Simulation summary

- orthorhombic Si₂CN₄ [Aea2], beryllium replacing silicon: DD-RSH-CAM lowest stable charge -2 e
- atomic I adsorbed on Al-terminated D023-ZrAl3(110): optB88-vdW//rev-vdW-DF2 (remark: the same calculation in rev-vdW-DF2 missed its lab check on binding energies) harmonic free energy of adsorption at 10 Pa (200 °C) -2.12 eV, harmonic free energy of adsorption at 10 Pa (300 °C) -1.91 eV, harmonic free energy of adsorption at 10 Pa (400 °C) -1.71 eV